Simulation summary

1. wurtzite AlN with Sc on 8.33% of the cation sites, (0001) film at 0% biaxial strain, one quasi-random Al44Sc4N48 cell, uniform polarization reversal through the layered hexagonal structure: DFT-PBEsol (remark: not checked against measurements) polarization reversal barrier 338.8 meV per formula unit, energy difference between the reversed and initial states at fixed dopant positions 0.0 meV per formula unit
2. non-crystalline SiO₂ with 4.1 surface OH groups per square nanometer, reaction O-H* + AlMe2(OiPr) → O-AlMe2* + iPrOH (AlMe2(OiPr) = isopropoxodimethylaluminium) at a full inhibitor layer of acetic acid (bound by AcOH + OH* → C2H3O2* + H2O; 3.4 per nm²), 10 Pa gas pressure, 1.45 nm² cell: transition-state theory on rev-vdW-DF2//r2SCAN+rVV10 (remark: not checked against measurements; one patch of a glass that a learned potential made; the slab has a lower form; with estimated vibrations) log10 of the site-normalized net reaction rate in s⁻¹ at 150 °C, with competing channels neglected -0.2, log10 of the site-normalized net reaction rate in s⁻¹ at 250 °C, with competing channels neglected -0.9, log10 of the site-normalized net reaction rate in s⁻¹ at 350 °C, with competing channels neglected -1.3
3. NiSi (nickel monosilicide) [Pnma, #62], MnP-type, b < a < c, uniaxial tension along [001], all other stress components relaxed: DFT-r2SCAN frequency of the softest non-translational phonon mode in a small supercell under 12.5% tensile strain (negative values denote imaginary modes) 0.86 THz
4. F on O's site in amorphous In-Ga-Zn oxide (In:Ga:Zn = 2:1:2), at an O site originally bonded to Ga at 1.80 Å, Zn at 1.96 Å, In at 2.10 Å: DD-PBE0 (remark: a learned potential made the glass; not checked against measurements; one site in one model) (-/+) defect level below the bottom of the conduction band -0.44 eV
5. In-Ga-Zn oxide (amorphous, 1:1:2 metal atomic ratio), O atom (of a hydroxyl; neighbours Zn at 1.91 Å (which has 4 O), Zn at 2.05 Å (5 O); H at 0.966 Å; 0.97 Å from the defect) at interstitial H (charge -1; as a hydroxyl; nearest metals Zn at 2.5 Å, Zn at 2.6 Å, Ga at 2.9 Å, In at 3.4 Å and Ga at 3.5 Å): DFT-r2SCAN (remark: such values missed their lab check; a learned potential made the glass; metals trap two of the electrons, and in HSE06 such forms are almost never as stable as charge +1; the sign means little, as η is near 1) ¹⁷O NMR quadrupolar coupling parameter C_Q 7.17 MHz, EFG asymmetry parameter η 0.95
6. pre-reaction complex of the gas-phase protolysis MoCl₅ + H₂O₂ → Mo(OOH)Cl₄ + HCl, S = 1/2: PW6B95-D3(BJ)//ωB97X-D3(BJ) (remark: not checked against measurements) ΔH(298 K) relative to separated reactants -52.8 kJ mol⁻¹
7. initially bare AlN(10-10), after adsorbing 6.5 HBr per nm², 0.93 nm² cell: r2SCAN+rVV10 (remark: from a provisional projection) bond-averaged H-N ICOHP for added H atoms with N coordination number 1 -8.44 eV, ⟨ICOBI⟩(H–N), added H, CN_N = 1 0.80
8. GaAs (gallium monoarsenide) [F4̄3m, #216], manganese on the gallium sublattice at the Ga-core 90° Shockley partial dislocation, Burgers vector 1/6⟨112⟩, line along ⟨110⟩, glide plane (111), core structure: glide set, with the double-period reconstruction, one defect per 16.0 Å of line: DFT-r2SCAN (remark: not checked against measurements) charge transition level ε(0/-1) in the bulk, relative to the VBM 0.11 eV
9. gas-phase ligand exchange between ScCl₃ and BH₃ to form ScHCl₂ and BH₂Cl: ωB97X-D3(BJ) distance between the Sc and Cl atoms of the reacting bond in the first reactant 2.27 angstrom, BO_Mayer(Sc–Cl) of the reacting bond in reactant 1 1.09, Sc partial charge in the first reactant (Hirshfeld scheme) 0.70 e, internuclear distance of the reacting B–H bond in the second reactant 1.20 angstrom, B-H Mayer BO (reacting bond, reactant 2) 0.98, Hirshfeld (stockholder) charge of boron in the second reactant 0.18 e
10. pristine Mo(110), ordered monolayer of the thiol C2H6S (R-SH → RS* + ½ H2, R = ethyl), 1-molecule cell, 3.58 molecules/nm²: BEEF-vdW on rev-vdW-DF2 geometries (remark: not checked against measurements) monolayer formation energy per molecule from the uncoated substrate and the vapor (negative values favorable) -2.29 eV, work function of the surface without the monolayer 4.79 eV
11. amorphous InGaZnO₄ generated with a cooling rate of 270 K/ps, O atom (bonded to 3 In and 1 Ga; 2.75 Å from the defect) at an O vacancy (charge 0; the missing O was bonded to 2 In and 2 Zn; nearest metals Zn at 1.7 Å, In at 1.9 Å, In at 2.1 Å, Zn at 2.6 Å and Zn at 3.2 Å): LAK on r2SCAN geometries (remark: such values missed their lab check; a learned potential made the glass) ¹⁷O NMR quadrupolar coupling parameter C_Q -2.85 MHz
12. Si(CH₃)(CHCH₂)(a) → SiCHCH₂(a) + CH₃(a), θ-CuAl₂(001), Al termination: r2SCAN+rVV10//rev-vdW-DF2 (remark: not checked against measurements) reaction energy for separately adsorbed reactants and products 0.53 eV
13. gas-phase reaction Hf(CH3O)(MeCp)2(CH3) + Si(OH)(NH2)3 → Hf(OSi(NH2)3)(MeCp)2(CH3) + CH3OH, second reactant: a molecular model of a silanol on nitride; surface modeled: silicon nitride: ωB97M-V//ωB97X-D3(BJ) (remark: not checked against measurements) reaction enthalpy ΔHr (298 K) -28.0 kJ mol⁻¹, Gibbs free energy change for the reaction at 100 °C and 1 bar -16.6 kJ mol⁻¹, Gibbs free energy change for the reaction at 200 °C and 1 bar -13.1 kJ mol⁻¹, Gibbs free energy change for the reaction at 300 °C and 1 bar -9.3 kJ mol⁻¹, Gibbs free energy change for the reaction at 400 °C and 1 bar -5.5 kJ mol⁻¹
14. Si₃₀C₁₀O₅₅H₃₀ supercell representing OSG (SiCOH) with 1 terminal methyl per 3 Si, reaction Si-O + H2 → Si-H + H-O of one molecule with one Si-O bond, site selected as typical, Si–O distance 1.61 Å, first shell of 4 O for the attacked Si and 2 Si for the leaving O, Si–O–Si = 142°: transition-state theory on r2SCAN+rVV10 (remark: not checked against measurements; the glass is a bond-switching model; may be several orders of magnitude too high; no tunnelling or back reaction) log10(k/s⁻¹) at 25 °C, with the molecule already next to the bond -36.7, log10(r/s⁻¹) for the per-bond rate r at 25 °C and an equilibrium gas pressure of 1 bar -38.6
15. the gas-phase dissociation InF2I → InF2 + I: ωB97M-V//ωB97X-D3(BJ) (remark: not checked against measurements) energy required to break the bond at T = 0 K 2.53 eV
16. an N vacancy near the interface of SiO2 on Si3N4, 3.1 Å into the amorphous Si3N4 from interface 1, at a site bonded to 3 Si: DFT-HSE06 (remark: one site in one model) M_tot (spin) for charge state +3 0.00 μB, shortest Si-Si distance across the vacancy in charge state +3 4.33 angstrom
17. extra Ru atom in H-free amorphous silicon oxycarbide with 9% C, q = +2, midgap Fermi level, mean over the most stable site in each supercell: PBEsol on r2SCAN geometries (remark: not checked against measurements; the glass is a bond-switching model; this method may prefer other sites) formation energy with μ_Ru = E(bulk Ru) 6.32 eV, solution energy (atomic Ru reference) -1.45 eV
18. amorphous In-Ga mixed oxide with a molar In-to-Ga ratio of 1:2, O atom (bonded to 1 In and 2 Ga; 3.13 Å from the defect) at an O vacancy (charge 0; the missing O was bonded to 1 In and 2 Ga; nearest metals Ga at 1.4 Å, Ga at 2.0 Å, In at 2.1 Å, Ga at 3.4 Å and Ga at 3.4 Å): DFT-r2SCAN (remark: not checked against measurements; a learned potential made the glass; with the core hole its sign may differ) initial-state oxygen 1s core-electron binding energy minus its mean value in the film without defects 0.19 eV, initial-state chemical shift of the O 1s XPS binding energy from the same atom's defect-free value -0.11 eV
19. hydroxyl-terminated wurtzite ZnO(0001) with bridging OH at a surface density of 5.6 nm⁻², F atom (in F5W; bonded to W, and to Zn of the surface) of the adsorbed product of the step O-H* + WF6 → O-WF5* + HF, surface concentration Γ = 0.92 nm⁻²: r2SCAN ΔSCF on r2SCAN+rVV10 geometries (remark: its lab check passed, but had no case like this; the slab has an unscreened polarization field; the slab's own field lowers the top's lines by roughly 0.2 eV against the substrate's; the product may have lower forms) F 1s binding energy (referenced to the vacuum level of the adsorbate-free surface, calibrated to one measured line) 687.66 eV
20. TiN(111), with a full layer of NH in the places of the next N, C atom (in C6H18HfN3; bonded to 3 H and N; one of 6 alike) of the adsorbed product of the step N-H* + Hf(NMe2)4 → N-Hf(NMe2)3* + HNMe2, coverage 1.08 per nm²: r2SCAN on r2SCAN+rVV10 geometries (remark: an idealized termination; the product may have lower forms) ground-state QTAIM charge of C 0.36 e, CLS_max − CLS_min for C 1s over like atoms (initial state) 0.42 eV
21. hydroxylated monoclinic HfO2(-111), with 2.3 terminal OH and 2.3 bridging OH per nm², surface Hf atom (bonded to 6 O, and to O of the adsorbate; 1.6 Å below the adsorbate-free surface's top heavy atom) beside intact adsorbed SiMe3(OEt), coverage 0.76 per nm²: PBEsol ΔSCF on r2SCAN+rVV10 geometries (remark: its lab check passed, but had no case like this; less sure for a transition metal in a compound) Hf 4f7/2 binding energy shift relative to the substrate peak 0.30 eV
22. V₂CAs MAX phase, at the r2SCAN equilibrium geometry: LAK + Boltzmann transport with a constant mean free path (remark: the same calculation in r2SCAN missed its lab check) ordinary RH (B ∥ a, B → 0, 295 K) -0.924 ×10⁻¹⁰ m³/C, ordinary weak-field Hall coefficient at 295 K with the field along the c axis (negative for electron-like carriers) -2.94 ×10⁻¹⁰ m³/C, ordinary Hall coefficient R0 in the weak-field limit at 295 K, averaged over directions (negative for electron-like carriers) -1.59 ×10⁻¹⁰ m³/C
23. bare Ir(111), etch step HBr(g) → Br (on 3 Ir) + H (on 1 Ir) (HBr breaking its H-Br bond), 1.02 nm² cell: r2SCAN+rVV10 (remark: not checked against measurements) energy change from the separated reactants to the product -1.86 eV
24. cleavage of the Ge-H bond in GeH(GeH₃)(OH)-H (Ge cluster model) by aqueous OH⁻, with 3 extra explicit water molecules and 1 M etchant, via an associative route: LC-ωPBE-D3(BJ)/SMD//B3LYP-D4 (remark: this method missed its lab check) relative free energy of the product complex (PC) at 25 °C, with the sum of the isolated reactants set to zero 7.5 kJ mol⁻¹